1. a-SiO2 with a surface OH coverage of 4.1 per nm², reaction MoOF4 → MoOF3* + F* at a full inhibitor layer of acetic acid (bound by AcOH + OH* → C2H3O2* + H2O; 3.4 per nm²), less one molecule per cell,, lateral cell area 1.45 nm², under 10 Pa of gas: transition-state theory on rev-vdW-DF2//r2SCAN+rVV10 (remark: not checked against measurements; one patch of a glass that a learned potential made; the product can fall back, so it assumes a further step that takes 1 s; the slab has a lower form; with estimated vibrations) log10(r_net / s⁻¹) per site at 250 °C, competing reactions neglected -16.1, log10(r_net / s⁻¹) per site at 400 °C, competing reactions neglected -15.7, log10(r_net / s⁻¹) per site at 550 °C, competing reactions neglected -15.3
2. RuAl (space group Pm-3m), Al-ended (100) surface, unreconstructed: r2SCAN+rVV10 on rescaled PBEsol geometries (remark: not checked against measurements) E_surf (chemical potentials midway between the pure elements' limits) 1.5 J/m²
3. Si(100)-(2×1), with one NH2 and one H on each dimer, and every NH2 on the same side of the row, band of the wag of NH2 bonded to Si (mixed with the Si-N stretch of NH2 bonded to Si; 2 modes per cell) at the reacting site after the step N-H* + HfCl4 → N-HfCl3* + HCl, 1.2 nm² cell: r2SCAN+rVV10 (remark: not checked against measurements; this method's intensities are noisy on Si and Ge, and weak ones by twofold or more; the product may have lower forms) IR intensity per cell with the field normal to the surface 43 km/mol
4. bare Au(111), ordered monolayer of the carboxylic acid C9H18O2 (R-COOH → RCOO* + ½ H2, R = octyl), 3.92 molecules per nm², 2 per cell: BEEF-vdW on rev-vdW-DF2 geometries (remark: not checked against measurements; without the herringbone reconstruction) monolayer formation energy per molecule from the uncoated substrate and the vapor (negative values favorable) -0.01 eV, work function of the surface without the monolayer 5.39 eV